First-principles data

Within r2SCAN0, B5N3PAs [Imm2, orthorhombic] (strained +0.75% in shear between [001] and [100]) is found to have a computed smallest direct gap of 2.116 eV, an energy relative to the unstrained cell of 0.386 meV/atom and a shear stress of 2.013 GPa.
CsSiO6I [P312, trigonal] was studied in GGA-PBEsol (remark: without LO-TO splitting), where its highest zone-center phonon equals 744 cm-1.
infinite-layer CaCuO2 (-1% [100] uniaxial strain) was studied in rev-vdW-DF2, where its lowest optical phonon at the zone centre (negative if imaginary) equals 106.3 cm⁻¹.
In2SSeTe [Cm, monoclinic] was studied in GGA-PBEsol, where its elastic Debye temperature equals 159.9 K.